Computed values

Within PBEsol, neutral V_O (next to 1 Fe and 1 Ta) in orthorhombic Pb2FeTaO6 (Amm2) (30-atom cell, from the pure elements) (remark: not the ground state) is found to have a formation enthalpy of 3.36 eV. A neutral Al vacancy (site 1 of 4) in In4Al4P5Sb3 (Pm) (64-atom cell, from the pure elements) was studied in PET-OMat-S+D3(BJ) (machine-learned potential), where its formation enthalpy equals 2.62 eV.